Calculated properties

Task: estimate the HSE06 result for NbMoRuPt (space group F4̄3m).
Answer: calculated bandgap energy 0.00 eV

Q: What does rVV10 give for C₂₇H₂₂N₂O (space group P1̄) (at 2 GPa)?
A: The calculated bandgap energy is 1.78 eV.

Task: estimate the PBEsol result for MnPd (space group P4/mmm) (-0.75% uniaxial strain along [001]).
Answer: calculated bandgap energy 0.00 eV

Task: estimate the SG4 result for Nb5C4N (space group R-3m).
Answer: calculated bandgap energy 0.00 eV